Formula, Space group, System, Functional, Remark, Calculated band gap [eV]
SrLa4Ag5, P4/mmm, -, r²SCAN, -, 0.0
ordered Ge0.375Sn0.625, I-42m, -, rSCAN, -, 0.0
TiNbO4, -, "film with its surfaces parallel to the (110) planes, ~7 Å thick ({100} of the parent tetragonal lattice), outermost O replaced by S", PBEsol+DMFT, -, 0.0
KCl3, P-1, "(001) surface, 15.2 Å film", GW (G₀W₀@r2SCAN), -, 6.0
PbCdSn2S4, C2/m, -, CAM-B3LYP, -, 3.2
Hf2TiRu4Al, Pmmm, -, HSE06, -, 0.0
PtAg2Cu4 (11-20), R3m, film 6.8 angstroms in thickness, HISS, -, 0.0
MnSn2O2Cl2, C2/m, -, LDA, not the ground state, 0.6
Ta4CoAl, P4/mcc, "(101) surface, 7.8 Å film", mBEEF, -, 0.0
NiPS (110), Pca2_1, film 7.7 angstroms in thickness, r²SCAN, -, 0.0
SrBi2O4, R-3m, "isolated sheet, layer count 1", rVV10, -, 2.9
NbWMo, -, "film with its surfaces parallel to the (110) planes, thickness ≈ 8 Å, indexed as {10-10} in the underlying hexagonal cell", PBEsol, -, 0.0